{"compound": "amorphous InGaZnO₄ (a-InGaZnO₄)", "system": "Zn atom (bonded to 4 O; 3.57 Å from the defect) at an O vacancy holding one H (charge +1; as H on metal; the missing O was bonded to 1 Ga and 2 Zn; nearest metals Zn at 1.8 Å, Zn at 2.6 Å, Ga at 3.5 Å, Zn at 3.6 Å and Zn at 3.6 Å)", "method": "LAK on r2SCAN geometries", "remark": "such values missed their lab check; a learned potential made the glass; includes a lasting rearrangement of the glass; the sign means little, as η is near 1", "quadrupole coupling C_Q of ⁶⁷Zn [MHz]": -42.7}